FePd5 (P-62m); HSE06 hybrid DFT (remark: without LO-TO splitting); highest-frequency Γ mode without LO–TO splitting: 220 1/cm
Sr2CaSe3 (P-3m1); DFT (PBEsol); B0: 48 GPa
NbAu2 intermetallic (P6/mmm, no. 191), at 8 GPa; WC; mean density of states in a window of roughly ±0.2 eV centred on EF: 0.308 states/eV per atom; Fermi-surface average of vF: 6.302 10⁵ m/s
Sr2FeAgO6 (R-3); PBEsol+DMFT; largest lasting magnetic moment of any d shell in the paramagnetic regime: 3.174 μB; maximum short-time (τ = 0) d-shell moment: 3.405 μB
In5AlN3P3 (P3m1, no. 156), +1.8% shear strain between [0001] and [1-100]; PET-OMat-S (machine-learned potential); lowest zone-centre optic mode frequency (negative when imaginary): 34.16 1/cm
ZrSn2S3Se3 (P3m1, no. 156), +0.75% uniaxial strain along [11-20]; r2SCAN+D3(BJ); mean lateral strain ε_lat: -0.184 %
CuO (copper oxide) (P42/mmc, no. 131); DFT-LDA; mean density of states in a window of roughly ±0.2 eV centred on EF: 0.561 states/eV per atom; Fermi-surface average of vF: 2.955 10⁵ m/s
Ge2SnTe2S2 (Cm, no. 8); DFT (PBEsol); ρ: 5.549 g/cm³; mean nearest-neighbor separation: 2.638 Å; lattice parameter a: 15.05 Å; cell length b: 3.822 Å; unit-cell edge length c: 6.756 Å; cell angle beta (conventional cell): 116.1 °